Computed values

Calculations on ZnTa2O6 (Imm2) with MACE-MPA-0 (machine-learned potential) yield a lowest zone-centre optic mode frequency (negative when imaginary) of 74.19 1/cm. With r2SCAN, we obtain for orthorhombic Hf1 Mg1 N2 (Pnma, No. 62) a lowest zone-centre optic mode frequency (negative when imaginary) of 84.28 1/cm, a lattice thermal conductivity (κxx + κyy + κzz)/3 at room temperature of 25.45 W m⁻¹ K⁻¹ and an average κL at room temperature (isotopically pure) of 25.89 W m⁻¹ K⁻¹. Calculations on tetragonal Ga1 O8 V2 Y1 (I-4, No. 82) with r2SCAN+D3(BJ)-ATM yield an electron band mass of 3.53 m₀. Calculations on ZnCuAg4 (C2/m) with MS-B86bl yield an average DOS within approximately ±0.2 eV of the Fermi level of 0.267 states/eV per atom. With HSE06, we obtain for cubic Mg4 S1 Se3 (Pm-3m, No. 221) ([110] axis strained uniaxially by +1.6%) a theoretical smallest direct gap of 2.666 eV. Calculations on trigonal Cu2 Pt3 (P-3m1, No. 164) with r2SCAN yield a formation energy per atom of 0.10 eV per atom. Calculations on orthorhombic As1 Ca1 Cd1 Sb1 Sr1 (Cmc2₁, No. 36) with PBEsol yield a lowest zone-centre optic mode frequency (negative when imaginary) of 48.90 1/cm. Calculations on monoclinic Ge2 Hf1 O8 Pb1 (P2/m, No. 10) (lattice fixed to that of HfSnGe₂O₈) with DD-r2SCANH yield a theoretical band-gap energy of 3.37 eV. Calculations on tetragonal Hg1 Nb1 Rh2 (I4/mmm, No. 139) (ε_biax = +2% in the (001) plane, all other strains zero) with BEEF-vdW yield an average DOS within approximately ±0.2 eV of the Fermi level of 0.491 states/eV per atom, an average electron speed at the Fermi level of 4.733 10⁵ m/s, an E(ε) − E(0) of 13.92 meV/atom and a direction-averaged in-plane stress σip (positive for tension) of 6.826 GPa. Calculations on orthorhombic Cd1 Cu2 S2 Se2 Sn1 (Fmm2, No. 42) with BLYP yield a formation energy per atom of -0.42 eV per atom. With LC-ωPBE, we obtain for tetragonal Cd3 N4 W1 (I-42m, No. 121) a theoretical smallest direct gap of 8.056 eV. Calculations on tetragonal Al2 Cu1 Ti1 (P4/mmm, No. 123) (lattice fixed to that of ScCuAl₂) with HSE06 yield a theoretical band-gap energy of 0.00 eV.